{"compound": "TiNb3CN3", "space_group": "Pm-3m", "method": "DFT (PBEsol)", "incompressibility [GPa]": 322}
{"compound": "In₆BiSb₂Te₂Se", "space_group": "C2/m", "method": "DFT (r2SCAN)", "mean nearest-neighbour (NN) distance of antimony for a coordination number of 6 [Å]": 3.042, "mean nearest-neighbour (NN) distance of bismuth for a coordination number of 6 [Å]": 3.100}
{"compound": "MgLaCo₂P₂", "space_group": "P-3m1", "method": "DFT (PBEsol)", "atomic volume [A^3/atom]": 15}
{"compound": "Rb₂SBr₄", "space_group": "I4/mmm", "method": "DFT (LDA)", "atomic volume [A^3/atom]": 34}
{"compound": "zinc tungstate (ZnWO₄)", "space_group": "P2/c", "system": "+2.4% strain applied along the [001] axis", "method": "DFT (PBEsol)", "computed direct band gap [eV]": 2.869}
{"compound": "MgSn₂Bi₂", "space_group": "Cmc2₁", "method": "DFT (r2SCAN)", "remark": "doubtful: it relaxed to a cell whose proportions differ from the given one's by over 8%", "atomic volume [A^3/atom]": 30}
{"compound": "KRb3Br4F4", "space_group": "Amm2", "method": "DFT (r2SCAN)", "ε_s": 8}
{"compound": "ordered Cd₀.₅Zn₀.₅SnAs₂", "space_group": "I-4", "system": "under an applied pressure of 4.5 GPa", "method": "r²SCAN0", "computed E_gap [eV]": 1.7}